First-principles data

Crystal  Space group  Theory  Result
intermetallic CaNiSn  P21/c, monoclinic  r²SCAN  volume 22.4 Å³/atom
chromium iridium nitride (Cr2IrN)  P-6m2, hexagonal  r²SCAN  energy above competing phases 75 meV/atom
SrHfO3  Pnma  PBE  volume 13.9 Å³/atom
NbNiGa  Cmcm  PBE  volume 14.2 Å³/atom